DFT results

CsCl-type cobalt aluminide, substitutional Mn impurity at the Al site (Mn_Al), 1 of 16 replaced by MS-PBEl (remark: doubtful: it includes the strain energy of another functional's geometry) => ΔE_sub 0.93 eV
La2O [P4/mmm], substitutional C impurity at the O site (C_O), 1 of 8 replaced by DFT-PBEsol => ΔE_sub 5.92 eV
TaW3S2Se6 [P-6m2], As substituting for Se (site 1 of 3), 1 in 18 by rev-vdW-DF2 (remark: doubtful: it includes the strain energy of another functional's geometry) => ΔE_sub 1.66 eV
GdBi2O4Cl [P4/mmm], substitutional S impurity at the O site (S_O), 1 of 16 replaced by DFT-r2SCAN (remark: doubtful: it includes the strain energy of another functional's geometry) => ΔE_sub 3.98 eV